Simulation summary

PBEsol predicts that gallium at the zinc position (site 4 of 4) in monoclinic BeZn4SeTe4 (Cm) (substitution level 1/12) (remark: doubtful) has a net spin moment of the cell of 0.100 μB and a largest spin moment on one atom of 0.022 μB.
PBE+D3(BJ) gives a sheet of trigonal Pt3Se4Te2 (P3m1) (1-layer) a cleavage energy of 0.83 J/m2.
In experiments on LiTaO3 (R3c), the band gap is 4.7 eV. LAK predicts that ferroelectric LiTaO3 (R3c) has a theoretical widest gap near the Fermi level of 4.608 eV and a theoretical gap between filled and empty levels of 4.608 eV.
PBE gives a (11-20)-oriented rhombohedral Cd5SeTe4 surface (R3m) (film thickness 9.2 Å) an electron affinity of 4.05 eV.
PBE predicts that chlorine at the nitrogen position (next to 3 Ti and 3 V) in trigonal ZrTiVN3 (P3m1) (doped with 16.7% chlorine) has a density of states within about 0.4 eV of the Fermi level of 0.536 states/eV per atom.
PBEsol predicts that a (110)-oriented cubic TaNb3 surface (Fm-3m) (film thickness 4.7 Å) has a density of states within about 0.2 eV of the Fermi level of 1.369 states/eV per atom.
RPBE predicts that AlIn3N4 (P63mc) (remark: doubtful: it includes the strain energy of another functional's geometry) has an energy of mixing from AlN and InN in the P63mc structure of 33.27 meV/atom.
PBEsol gives a (11-20)-oriented trigonal BeZn2S2Se surface (P3m1) (film thickness 3.7 Å) an electron affinity of 3.02 eV.